DD-PBE0 on HSE06 geometries predicts that Ge on Al's site next to Si on Al's site in wurtzite AlN (P63mc) (charge +1, spin 1/2, about Cs symmetry, nucleus: Al with 4 N at 1.88 to 1.90 Å, 3.16 Å from the atom with the most spin, mean of 2 alike) (remark: this charge is never the stable one; the sign means little, as η is near 1) has a ²⁷Al quadrupolar coupling constant of -2.26 MHz.

DD-PBE0 on HSE06 geometries gives Pt at an interstitial site in alpha-aluminum oxide (#167) (charge +1, spin 1/2, about C1 symmetry, nucleus: Al with 4 O at 1.75 to 1.95 Å and 1 Pt at 2.19 Å, 2.19 Å from the atom with the most spin) a ²⁷Al quadrupolar coupling constant of -12.9 MHz and a spin-up minus spin-down electron count in the atom's Voronoi cell of -0.018 electrons.

PBEsol on HSE06 geometries gives a Mg-for-Ga substitution adjacent to an Al-for-Ga substitution in monoclinic gallium(III) oxide (charge +1, spin 1, on the Ga site with 6 O at a mean 2.00 Å and the Ga site with 6 O at a mean 2.00 Å, about C1 symmetry, nucleus: Al with 6 O at 1.88 to 2.00 Å, part of the defect, 4.9 Å from the atom with the most spin) a ²⁷Al quadrupolar coupling constant of 3.08 MHz and a spin-up minus spin-down electron count in the atom's Voronoi cell of -0.005 electrons.

HSE06 gives an Al-for-Ge substitution adjacent to an Al-for-Ge substitution in rutile germania (#136) (charge 0, spin 1, about Cs symmetry, nucleus: Al with 6 O at 1.82 to 1.98 Å, part of the defect, 1.98 Å from the atom with the most spin) a ²⁷Al quadrupolar coupling constant of 4.45 MHz, a η_EFG of 0.87, a spin-up minus spin-down electron count in the atom's Voronoi cell of -0.013 electrons, a PAW-sphere s spin population of the atom of -0.003 electrons, a net p-electron spin within the atom's projector augmented-wave sphere of -0.007 electrons and an integrated d spin density inside the atomic PAW sphere of -0.003 electrons.

DD-PBE0 on HSE06 geometries gives H at an interstitial site adjacent to an Al-for-Y substitution in bixbyite yttria (charge +2, spin 1/2, on the Y site with 6 O at a mean 2.28 Å, about C1 symmetry, nucleus: Al with 4 O at 1.80 to 1.82 Å, part of the defect, 3.09 Å from the atom with the most spin) (remark: the sign means little, as η is near 1) a ²⁷Al quadrupolar coupling constant of 5.92 MHz.